{"formula": "CoCs2O3", "sg": "C2/m", "case": "species: H2O", "xc": "r2SCAN+U", "energy released on H2O uptake [eV per molecule]": 1.09, "H2O mass uptake (step 1) [%]": 10.6}
{"formula": "CaNa2O4Pb", "sg": "P2/c", "case": "species: H2O", "xc": "DFT (r2SCAN)", "energy released on H2O uptake [eV per molecule]": 1.16, "H2O mass uptake (step 1) [%]": 5.0}
{"formula": "CsInTe3", "sg": "P21/c", "case": "species: H2O", "xc": "r2SCAN+rVV10", "energy released on H2O uptake [eV per molecule]": 0.71, "H2O mass uptake (step 1) [%]": 0.0}